DFT results

r2SCAN predicts that TlCuPdF5 [Imma] has a theoretical bandgap of 0.00 eV.
r2SCAN gives In3Mg4Ni2 [C2/m, monoclinic] a mean Mg Bader volume of 7.2 Å^3, a mean Ni Bader volume of 24.9 Å^3 and a mean In Bader volume of 31.0 Å^3.